{"compound": "Mo15S19", "space_group": "P6_3/m", "method": "r2SCAN", "number of electrons in occupied 4d states per Mo atom": 5.1, "molybdenum 4d band centre (filled states only, Fermi level at zero) [eV]": -2.80, "number of electrons in occupied 3p states per S atom": 4.4, "sulfur 3p band centre (filled states only, Fermi level at zero) [eV]": -3.71}
{"compound": "LaMnAl11O19", "space_group": "P6_3mc", "method": "r²SCAN+U", "energy above the convex hull [meV per atom]": 0.0, "calculated density [g/cm³]": 4.37}
{"compound": "HgAs2", "space_group": "C2/m", "method": "r²SCAN+rVV10", "G-modulus [GPa]": 16.4, "E [GPa]": 43.2, "Poisson's ratio σ": 0.31, "calculated density [g/cm³]": 8.06, "bulk modulus [GPa]": 31.4, "A^U": 4.0}
{"compound": "MoRu5Ga4", "space_group": "P4/mmm", "method": "r2SCAN", "unscreened plasma energy of the conduction electrons [eV]": 5.64, "lowest of the three principal unscreened plasma energies [eV]": 3.38, "ħω of the lowest plasmon [eV]": 22.28, "absorptance averaged over the solar spectrum in the opaque limit [%]": 41, "daylight transmittance of a 10 nm film [%]": 22, "hyperbolic bandwidth [eV]": 0.00}
{"compound": "MoRh5In4", "space_group": "P4/mmm", "method": "r2SCAN", "unscreened plasma energy of the conduction electrons [eV]": 4.81, "lowest of the three principal unscreened plasma energies [eV]": 4.67, "ħω of the lowest plasmon [eV]": 12.95, "−ε′/ε″ (633 nm)": 0.08, "absorptance averaged over the solar spectrum in the opaque limit [%]": 39, "daylight transmittance of a 10 nm film [%]": 24}
{"compound": "Rb2CoV2O7", "space_group": "P-42_1m", "method": "r²SCAN+U", "number of electrons in occupied 2p states per O atom": 4.9, "centre of gravity of the occupied O 2p states with respect to the top of the valence band [eV]": -2.90}
{"compound": "RbLi2TaSe4", "space_group": "Ama2", "method": "HSE06", "calculated smallest direct gap [eV]": 3.01, "calculated band gap with SOC [eV]": 2.94, "calculated smallest direct gap including spin–orbit coupling (SOC) [eV]": 2.98}
{"compound": "Sr2MnSnO6", "space_group": "Fm-3m", "method": "r²SCAN+U shifted to the HSE06 gap", "direct-transition absorption coefficient α(589 nm) [per μm]": 0.00, "maximum theoretical PV efficiency for a 0.5-micrometer-thick absorber (direct absorption only) [%]": 3.0}
{"compound": "titanium(III) oxide (Ti2O3)", "space_group": "C2/m", "method": "r²SCAN+U", "average QTAIM charge of Ti [e]": 2.03, "average QTAIM charge of O [e]": -1.35}
{"compound": "Na10O3Cl4", "space_group": "I4/mmm", "method": "r2SCAN", "electron effective mass m* [mₑ]": 0.41}
{"compound": "NaCl-type praseodymium phosphide", "method": "r²SCAN+rVV10", "unscreened plasma energy of the conduction electrons [eV]": 1.79, "ħω of the lowest plasmon [eV]": 10.65, "absorptance averaged over the solar spectrum in the opaque limit [%]": 64, "daylight transmittance of a 10 nm film [%]": 45, "average interband contribution to Im(ε) in the 800–2500 nm range": 12}
{"compound": "HfPt2", "space_group": "Cmcm", "method": "r2SCAN", "ΔEf [eV atom⁻¹]": -1.11}
{"compound": "V2Rh3Pt3", "space_group": "P-6m2", "method": "r2SCAN", "electric field gradient Vzz at Rh [×10²¹ V/m²]": 2.95, "Rh quadrupolar asymmetry parameter ηQ": 0.25}
{"compound": "SrIrGe", "space_group": "P-6m2", "method": "r2SCAN", "ε1 at 633 nm": -3.4, "imaginary part of the dielectric function at 633 nm": 15}
{"compound": "SrCaLa2Rh", "space_group": "P4/mmm", "method": "r2SCAN", "V/N [Å^3/atom]": 37.9}
{"compound": "Bi3OsO8", "space_group": "P-1", "method": "r2SCAN", "total magnetic moment per atom [μB per atom]": 0.00}
{"compound": "Mg4Pt5In", "space_group": "P4/mmm", "method": "r2SCAN", "remark": "metallic, and in good metals electrons carry most of the heat", "K/μ": 2.28, "vl [km s⁻¹]": 4.25, "shear wave velocity [km s⁻¹]": 2.24, "average speed of sound [km s⁻¹]": 2.50, "Debye temperature (ΘD) [K]": 296, "minimum phonon thermal conductivity [W/m-K]": 0.77}
{"compound": "Ca6Pd5Sn", "space_group": "Immm", "method": "r2SCAN", "electronic density of states N(EF) with SO coupling [per eV per atom]": 0.41}
{"compound": "Y3RuSn2", "space_group": "Pnma", "method": "r2SCAN", "Y 4d PDOS at EF (states/eV/Y atom)": 0.51, "Ru 4d PDOS at EF (states/eV/Ru atom)": 0.97, "Sn 5s PDOS at EF (states/eV/Sn atom)": 0.010, "Sn 5p PDOS at EF (states/eV/Sn atom)": 0.51}
{"compound": "Ba9Nb2O(CN2)N8", "space_group": "P-1", "method": "r2SCAN", "electric field gradient Vzz at C [×10²¹ V/m²]": -3.82, "C quadrupolar asymmetry parameter ηQ": 0.01, "electric field gradient Vzz at O [×10²¹ V/m²]": 1.61, "O quadrupolar asymmetry parameter ηQ": 0.66, "O quadrupolar coupling magnitude [MHz]": 0.994, "highest zero-field quadrupole resonance frequency of the O nuclei [MHz]": 0.278}
{"compound": "Li3GaRh2O6", "space_group": "C2/m", "method": "r2SCAN", "calculated smallest direct gap [eV]": 2.23}
{"compound": "Ca2Zn3Ga4Ge", "space_group": "P-4m2", "method": "r2SCAN", "V/N [Å^3/atom]": 19.0}
{"compound": "NbMo5", "space_group": "C2/m", "method": "r2SCAN", "imaginary part of the interband dielectric function at 0.5 eV": 28, "imaginary part of the interband dielectric function at 0.75 eV": 21, "imaginary part of the interband dielectric function at 1 eV": 26, "imaginary part of the interband dielectric function at 1.25 eV": 31, "imaginary part of the interband dielectric function at 1.5 eV": 33, "imaginary part of the interband dielectric function at 2 eV": 29}
{"compound": "Rb2PbP2S6", "space_group": "R-3m", "method": "r²SCAN+rVV10", "calculated smallest direct gap [eV]": 0.81, "calculated band gap with SOC [eV]": 0.53}
{"compound": "CdIn2F8", "space_group": "C2/m", "method": "r2SCAN", "splitting of the top two valence bands [eV]": 0.25}
{"compound": "V2CuAl", "space_group": "P2_1/m", "method": "r2SCAN", "Al quadrupolar coupling magnitude [MHz]": 3.82, "highest zero-field quadrupole resonance frequency of the Al nuclei [MHz]": 1.05}
{"compound": "Sr2Cu2ZrSe5", "space_group": "C2/m", "method": "r2SCAN", "G-modulus [GPa]": 27.4, "E [GPa]": 69.9, "Poisson's ratio σ": 0.28, "calculated density [g/cm³]": 5.58, "bulk modulus [GPa]": 51.5, "A^U": 0.62}
{"compound": "Cs3K2AgCl6", "space_group": "C2/m", "method": "r²SCAN+rVV10", "dNN(Ag–Cl) [Å]": 2.85, "dNN(K–Cl) [Å]": 3.11, "dNN(Cs–Cl) [Å]": 3.36}
{"compound": "Na3RaAs2", "space_group": "Immm", "method": "r²SCAN+rVV10 shifted to the HSE06 gap", "static refractive index n(0)": 2.82, "high-frequency dielectric constant": 7.94, "refractive index at 589 nm": 3.35, "Δn (long-wavelength limit)": 0.182, "birefringence value (Δn) at λ = 589 nm": 0.618, "energy at which direct absorption first reaches 1 per micrometre [eV]": 1.39}
{"compound": "Eu2YbSbO6", "space_group": "P21/c", "method": "r2SCAN", "local magnetic moment on Eu [μB]": 6.57, "local magnetic moment on Yb [μB]": -0.53}
{"compound": "TlNiTeO6", "space_group": "P4_2nm", "method": "r²SCAN+U", "Bader volume averaged over Tl sites [Å^3]": 14.5, "Bader volume averaged over Ni sites [Å^3]": 8.3, "Bader volume averaged over Te sites [Å^3]": 8.8, "Bader volume averaged over O sites [Å^3]": 12.6}
{"compound": "AcPtSn2", "space_group": "Cmcm", "method": "r2SCAN", "volume-normalised absorption cross-section of a small spherical particle in water over 400–700 nm [μm²/μm³]": 16, "volume-normalised absorption cross-section of a small spherical particle in water over 700–1350 nm [μm²/μm³]": 6.9}